## CuAl [Pm-3m], on the lattice of NiAl
DFT-PBEsol results
density of electronic states g(E) within roughly 0.2 eV on either side of the Fermi level: 0.272 states/eV per atom
mean Fermi velocity ⟨vF⟩: 8.740 10⁵ m/s
elastic modulus C11: 191.9 GPa
elastic modulus C12: 198.9 GPa
elastic modulus C44: 93.12 GPa